{"formula": "one iridium atom adsorbed on the (211) surface of iridium already carrying 5.5 hydrogen atoms per square nanometer", "case": "A = 1.09 nm²", "xc": "rev-vdW-DF2", "shortest iridium-iridium bond from adsorbate to surface [Å]": 2.54}